[LDA on r2SCAN+rVV10 geometries] isolated slab with 8 metal-atom layers built from bulk P21/c HfO2 in the (011) orientation, 37 Å² surface cell with 3 O chemisorbed on each side of the slab in a peroxide configuration (remark: not checked against measurements): surface energy (mean of both faces, relative to the crystal and free O2 at 0 K) = 2.05 J/m², energy relative to the bulk monoclinic (P21/c) phase and free O2 at 0 K = 596.7 meV per cation, energy change from the bare film (per O added as a peroxide, taking up O2, negative if favorable) = 0.170 eV, magnitude of the difference between its faces' vacuum levels = 1.20 eV
[one-shot HSE06 on r2SCAN+rVV10 orbitals and geometries] slab model of the orthorhombic Pca21 Hf0.5Zr0.5O2 (001) surface (free-standing, 4 cation layers), spontaneous polarization along c, Hf and Zr on alternating atomic planes, 1 × 2 lateral cell, positive face gains and negative face loses 1 O²⁻ per 53 Å² (remark: not checked against measurements; it may have no barrier to the lower form; only metastable): surface energy (mean of both faces) = 1.84 J/m², energy relative to the bulk monoclinic (P21/c) phase = 826.9 meV per cation
[LDA on r2SCAN+rVV10 geometries] a free-standing (110) film of 6 cation layers cut from anatase (I41/amd) TiO2, bare (remark: not checked against measurements): surface energy (mean of both faces) = 1.37 J/m², magnitude of the difference between its faces' vacuum levels = 0.00 eV
[PBEsol on r2SCAN+rVV10 geometries] a free-standing (111) film of 5 cation layers cut from monoclinic (P21/c) ZrO2, bare (remark: not checked against measurements): surface energy (mean of both faces) = 1.28 J/m², energy relative to the bulk monoclinic (P21/c) phase = 395.6 meV per cation, magnitude of the difference between its faces' vacuum levels = 0.00 eV